DFT results

With r2SCAN+rVV10, we obtain for LiCdAsO4 (No. 63) a modulus of elasticity in shear of 37 GPa and a Young's modulus of 99 GPa.